Calculated properties

[PBEsol ΔSCF on r2SCAN geometries] amorphous HfO2 between Ti3AlC(001) electrodes, mean line of the regular C atoms inside the electrode in a stack (remark: one small model of the interface): XPS binding energy of C 1s with respect to the Fermi level, calibrated to a single experimental line = 282.45 eV
[r2SCAN on HSE06 geometries] 3C-SiC, O_C–V_Si center, 3C polytype, charge -1, spin 1/2, about Cs symmetry, nucleus: C with 4 Si at 1.88 to 1.91 Å, 2.93 Å from the atom with the most spin: Voronoi spin population of the atom = 0.032 electrons
[HSE06-D3(BJ)//r2SCAN+rVV10] Si(100)-2×1:Cl, with a single Cl on every dimer atom, reaction GeH4 → GeH3* + H* (opening one of the surface's Si-Si bonds), 1.18 nm² cell (remark: not checked against measurements): energy of the adsorbed products relative to the separated reactants = 0.27 eV
[rev-vdW-DF2//r2SCAN+rVV10] Cu (111), bare, reaction Ru(dmbd)(CO)3 → Ru(CO)3* + dmbd* (Ru(dmbd)(CO)3 = tricarbonyl(2,3-dimethylbutadiene)ruthenium) at a full inhibitor layer of pyridine (bound by pyridine → C5H4N* + ½ H2; 4.7 per nm²), 1.48 nm² cell (remark: not checked against measurements; a surface atom is drawn up, over an unknown barrier; from a constrained structure, not a true saddle): transition-state level, with the zero of energy at the separated reactants = 3.06 eV, transition-state energy relative to the adsorbed state = 3.51 eV
[r2SCAN+rVV10] a single Cl adatom on Pt(111) (remark: the program warned about an electronic state): nearest-neighbor Pt distance at the saddle point of the minimum-barrier hop = 2.28 Å, vertical distance above the clean surface's outermost atom at the saddle of the minimum-barrier hop = 2.29 Å, Bader partial charge at the lowest-barrier hop's transition state = -0.36 e, adatom spin moment magnitude (Hirshfeld) at the lowest-barrier hopping saddle point = 0.00 μ_B
[PBE0-D3(BJ)//ωB97X-D3(BJ)] gas-phase dissociation MgH(OiPr) → MgH + OiPr (remark: not checked against measurements): bond strength (BDE, 0 K) = 3.93 eV
[LAK on r2SCAN geometries] amorphous oxide with a metal composition of In:Ga:Zn = 1:3:6, O atom (bonded to 2 Ga and 2 Zn at 1.89 to 2.24 Å), defect-free, quenched sample 1 (remark: such values missed their lab check; a learned potential made the glass): ¹⁷O QCC (C_Q) = -1.85 MHz
[B2GP-PLYP-D3(BJ)//ωB97X-D3(BJ)] the gas-phase dissociative electron attachment e⁻ + BBr3(thf) → BBr2(thf)⁻ (as loosely held pieces) + Br, thf: tetrahydrofuran (remark: not checked against measurements): thermochemical threshold E_th(0 K) = 3.23 eV